First-principles data

PBEsol+D3(BJ) gives a two-dimensional (2D) nanosheet of In4S2Se3Te a calculated widest gap near the Fermi level of 0.303 eV and a calculated gap between filled and empty levels of 0.303 eV.
PBEsol gives the (010) surface of SrRu2Ge2 (space group Fddd) (7.8 Å film) a work function of 4.1 eV.
r²SCAN+D3(BJ)-ATM predicts that neutral V_As (site 2 of 3) in Al6P2As3Sb (space group Pmm2, No. 25) (24-atom supercell, referenced to the pure elements) has a formation energy of 4.4 eV.
PBEsol predicts that CrInCs2I3Cl3 (space group Fmm2, No. 42) has a net magnetic moment of 0.3 μB per atom.
r2SCAN predicts that a (11-20)-oriented surface of CuLa2Si (space group R3m, No. 160) (6.3 Å thick) has a mean distance to the nearest neighbour of 2.676 Å, a distance between the film's outermost nuclei of 4.723 Å and a shortest distance between two atoms of 2.381 Å.
PBEsol gives Ta_Nb (site 4 of 4) in RhNb15 (space group Pm-3m, No. 221) (on 1 of 30 sublattice sites) a density of states within about 0.4 eV of the Fermi level of 1.118 states/eV per atom.
vdW-DF3-opt2 gives Ga_Cd (site 1 of 3) in ZnCd3Se2Te2 (space group Pmm2, No. 25) (on 1 of 12 sublattice sites) a substitution energy of 0.7 eV.
PBEsol gives the (10-10) surface of BaPdO3 (space group P63mc) (4.9 Å film) an ionization potential of 3.5 eV.